Formula; Case; Functional; Remark; Result
antipolar orthorhombic (Pbca) ZrO2 with Ba on 3.12% of the cation sites and compensating vacancies on 1.56% of the O sites; clamped to the polar phase's (111) plane at -2% biaxial strain, in its own lowest orientation, one quasi-random Zr31BaO63 cell; r²SCAN+rVV10; -; "mean Bader charge of Ba 1.53 e; mean Bader charge of Zr 2.68 e; mean Bader charge of O -1.34 e"
monoclinic P21/c ZrO2 with 9.38% cation-site Ba doping and 4.69% of O sites vacant for charge compensation; stress-free, one quasi-random Zr29Ba3O61 cell; r²SCAN+rVV10; -; "mean Bader charge of Ba 1.55 e; mean Bader charge of Zr 2.66 e; mean Bader charge of O -1.34 e"
tetragonal (P42/nmc) HfO2 with Ba on 6.25% of the cation sites and compensating vacancies on 3.12% of the O sites; clamped to the polar phase's (001) plane at 0% biaxial strain, in its own lowest orientation, one quasi-random Hf30Ba2O62 cell; r²SCAN+rVV10; the tetragonal cell is distorted, and is tetragonal only on average; "mean Bader charge of Ba 1.54 e; mean Bader charge of Hf 2.72 e; mean Bader charge of O -1.37 e"
vacancy-compensated Ba-doped HfO2 in the antipolar Pbca structure, 3.12% Ba on cation sites, 1.56% V_O on O sites; clamped to the polar phase's (111) plane at 0% biaxial strain, in its own lowest orientation, one quasi-random Hf31BaO63 cell; r²SCAN+rVV10; -; "mean Bader charge of Ba 1.54 e; mean Bader charge of Hf 2.73 e; mean Bader charge of O -1.37 e"
tetragonal (P42/nmc) phase of ZrO2 doped with Ba on 6.25% of cation sites, with 3.12% of the O sites vacant for charge compensation; clamped to the polar phase's (111) plane at -2% biaxial strain, in its own lowest orientation, one quasi-random Zr30Ba2O62 cell; r²SCAN+rVV10; the tetragonal cell is distorted, and is tetragonal only on average; "mean Bader charge of Ba 1.54 e; mean Bader charge of Zr 2.68 e; mean Bader charge of O -1.35 e"
Ba-substituted polar orthorhombic HfO2 with Ba on 3.12% of cation sites and 1.56% of the O sites vacant to compensate it; stress-free, one quasi-random Hf31BaO63 cell; r²SCAN+rVV10; -; "mean Bader charge of Ba 1.53 e; mean Bader charge of Hf 2.73 e; mean Bader charge of O -1.37 e"